DFT results

A two-dimensional crystal of platinum selenide PtSe2 (parallel-stacked bilayer with Se directly above non-interfacial Se) was studied in PBE+D3(BJ), where its adhesion energy between the two layers equals 0.562 J m-2.
Within PBE+D3(BJ), a sheet of ScSbSe2Te (two layers, parallel, Te over Sb) is found to have an adhesion energy between the two layers of 0.384 J m-2.
Within rev-vdW-DF2, a two-dimensional crystal of tungsten sulfide WS2 (180°-twisted bilayer, S-on-S stacking) is found to have an adhesion energy between the two layers of 0.269 J m-2.
Within rVV10, a two-dimensional crystal of ScGe2SbS5 (180°-twisted bilayer, S-on-S stacking) is found to have an adhesion energy between the two layers of 0.246 J m-2.
A two-dimensional crystal of lead iodide PbI2 (bilayer, 180° twist, I above subsurface I) was studied in DFT (LDA), where its adhesion energy between the two layers equals 0.134 J m-2.
A sheet of WSe2 (two layers, parallel, Se over W) was studied in rev-vdW-DF2, where its adhesion energy between the two layers equals 0.330 J m-2.
Within rev-vdW-DF2, a two-dimensional crystal of HgGeSe2 (bilayer, 0° twist, Se atop Se) is found to have an adhesion energy between the two layers of 0.207 J m-2.
A sheet of BiSbSe2Te (two layers, parallel, Se over Te) was studied in PBE+D3(BJ), where its adhesion energy between the two layers equals 0.417 J m-2.